With DFT-LDA, we obtain for Ta3Ru4Zn in R-3m (remark: doubtful: it includes the strain energy of another functional's geometry) an energy of formation of -0.36 eV/atom.
With r2SCAN meta-GGA, we obtain for Al4Ga4P5As3 in Pmm2 (under 8 GPa pressure) a volume of 19.6 Å³/atom.
With v2-sregTM, we obtain for Mo2WTaSi2Ge6 in Imm2 a density of states within about 0.4 eV of the Fermi level of 0.291 states/eV per atom.
Calculations on Ir2SrP2 in I4/mmm (-3% uniaxial strain parallel to [110]) with DFT (PBEsol) yield a density of states within about 0.2 eV of the Fermi level of 0.389 states/eV per atom, an energy relative to the unstrained cell of 16.39 meV/atom and a uniaxial stress, positive in tension of -10.01 GPa.
Calculations on Sc2YSb3 in I4/mmm with HSE06 hybrid DFT yield a theoretical band gap of 0.00 eV.
Calculations on BiInSr2O2Te3 in Cm with HSE06 hybrid DFT yield an energy of formation of -1.46 eV/atom.
With r²SCAN+rVV10, we obtain for ZnCd2Te3 in Immm a volume of 26.1 Å³/atom.
With r²SCAN+rVV10, we obtain for C2N2O6S2 in C2/c (under 1.5 GPa pressure) (remark: doubtful) a hole mass (harmonic mean over directions) of 7.059 m_e.
With r²SCAN-L, we obtain for CaMnO2 in P4/mmm (remark: not the ground state) a volume of 12.0 Å³/atom.
With HSE06+D3, we obtain for C6H9NO4S in P21/c a lattice constant a of 10.13 Å, a lattice constant b of 7.029 Å, a lattice constant c of 11.37 Å, a density of 1.592 g/cm³, a mean distance to the nearest neighbour of 1.158 Å and a β of the conventional cell of 99.82 °.
Calculations on Fe3LaO4 in Pm-3n with r2SCAN meta-GGA yield a density of states within about 0.4 eV of the Fermi level of 0.512 states/eV per atom, a spin polarisation near the Fermi level of -97.37 % and a largest spin moment on one atom of 3.461 μB.
Calculations on CsBi4Te6 in C2/m (+1% biaxial strain in the (100) plane) with HSE06 hybrid DFT yield a theoretical smallest direct gap of 0.845 eV, a hole mass (harmonic mean over directions) of 0.262 m_e, an energy relative to the unstrained cell of 1.304 meV/atom and a mean in-plane stress, positive in tension of 0.522 GPa. As measured, unstrained CsBi4Te6 (C2/m) has a band gap of 0.1 eV (approximate value).
Calculations on SnC in P3m1 with DFT (PBEsol) (remark: doubtful) yield a mean electronic relative permittivity of 10.13 and a long-wavelength refractive index (mean over directions) of 3.183.
With DFT (PBEsol), we obtain for NaLi2AcP2 in P-3m1 (-0.8% uniaxial strain along [0001]) a theoretical band gap of 0.82 eV.
With PET-MAD-S 1.6+D3(BJ) (machine-learned potential), we obtain for RhLiRb2F6 in Fm-3m a volume of 13.7 Å³/atom.
Calculations on C6I2N4Te2 in P21/c (under 6 GPa pressure) with HSE06+D3(BJ) yield a theoretical band gap of 0.00 eV.
Calculations on CrF6 in R-3 (biaxially strained by -0.75% in the (11-20) plane) with HSE06 hybrid DFT yield a theoretical smallest direct gap of 3.450 eV.
Calculations on Ga4B3Sb7 in R3 with MACE-MPA-0 (machine-learned potential) yield a lowest optical phonon at the zone centre (negative if imaginary) of 58.70 cm⁻¹.
Calculations on Zn3Pt12Cr in P4/mmm (biaxially strained by -0.5% in the (001) plane) with r2SCAN meta-GGA yield a volume of 14.7 Å³/atom.
Calculations on Zn2Be2STe3 in Pmm2 (under 1 GPa pressure) with HSE06 hybrid DFT yield an onset of strong absorption (10 per μm) of 3.815 eV, a reflectance at 589 nm of 20.78 %, a refractive index at 589 nm of 2.675, an extinction coefficient at 589 nm of 0.000, a refractive index at 193 nm of 2.647 and an extinction coefficient at 193 nm of 2.784.
Calculations on orthorhombic Sb2S3 (+0.75% uniaxial strain parallel to [001]) with r²SCAN+D3(BJ) yield a hole mass (harmonic mean over directions) of 0.611 m_e, an energy relative to the unstrained cell of 0.120 meV/atom and a uniaxial stress, positive in tension of 0.267 GPa.
Calculations on MoNb5 in P4/mmm with DFT (PBEsol) yield a density of states within about 0.2 eV of the Fermi level of 1.153 states/eV per atom.
Calculations on BiSnCu in R-3m (under 1.5 GPa pressure) with r2SCAN meta-GGA yield a volume of 23.9 Å³/atom.
With rSCAN, we obtain for MnRb2F5 in P4/mmm (remark: doubtful: it includes the strain energy of another functional's geometry) an energy of formation of -3.02 eV/atom.